Calculated properties

Crystal	Space group	Case	experiment	Theory	Remark	Result
trigonal V₄CN₃	P3m1, trigonal	uniaxial [112̄0] strain of -1.5%	-	MACE-MPA-0 (machine-learned potential)	doubtful: it relaxed to a cell whose proportions differ from the given one's by over 8%	E_strained − E_unstrained 0.439 meV/atom; applied uniaxial stress (σ > 0 for tension) -0.910 GPa
10H-ZnS	P63mc	+0.5% biaxial strain in the (0001) plane	unstrained ZnS (zincblende, F-43m): band gap = 3.68 eV (300 K)	GLLB-SC	-	calculated E_g 3.71 eV
rhombohedral SnHfZn₂O₆	R3, rhombohedral	-	-	PBEsol	-	lattice parameter a 5.272 Å; lattice parameter c 14.19 Å; density ρ 7.644 g/cm^3; avg. NN distance r_NN 2.002 Å
tetragonal Ti₂PN	P4/mmm, tetragonal	-	-	PBE	-	E_f -1.00 eV per atom